Simulation summary

With PBE+D3(BJ), we obtain for As substituting for Se (next to 3 W) in TaWSe4 [P-6m2] (1 in 16) (remark: doubtful) a near-Fermi-level density of states (DOS, window half-width ≈ 0.4 eV) of 0.489 states/eV per atom.

With DFT (LDA), we obtain for Cr3 Ni1 Sb4 [P-3m1] a near-Fermi-level density of states (DOS, window half-width ≈ 0.4 eV) of 0.752 states/eV per atom, a spin polarization near the Fermi level of 1.66 % and a maximum local spin moment of 2.413 Bohr magnetons.

With DFT-PBE, we obtain for an Au atom occupying a Cu lattice site (site 1 of 3) in Ag1 Cu5 Sn2 [Amm2] (with 5% gold) a near-Fermi-level density of states (DOS, window half-width ≈ 0.4 eV) of 0.258 states/eV per atom.

With SCAN, we obtain for CuPt-ordered GaAs0.5Sb0.5 [R3m] (remark: doubtful) a near-Fermi-level density of states (DOS, window half-width ≈ 0.4 eV) of 0.030 states/eV per atom.

With DFT-PBE, we obtain for a W atom occupying a Mo lattice site (3-fold site) in C3 Hf2 Mo2 [R3m] (substituted fraction x = 1/8) a near-Fermi-level density of states (DOS, window half-width ≈ 0.4 eV) of 0.428 states/eV per atom.

Calculations on an Au atom occupying a Pd lattice site (site 2 of 3) in Pd4 Y3 [R-3] (substituted fraction x = 1/16) with DFT-r2SCAN yield a near-Fermi-level density of states (DOS, window half-width ≈ 0.4 eV) of 0.521 states/eV per atom.

With LAK, we obtain for Pd1 Pt1 Si2 [Pmn21] a near-Fermi-level density of states (DOS, window half-width ≈ 0.4 eV) of 0.262 states/eV per atom.

With DFT (LDA), we obtain for Se substituting for I in MoPI [P63mc] (12.5% Se) a near-Fermi-level density of states (DOS, window half-width ≈ 0.4 eV) of 0.229 states/eV per atom.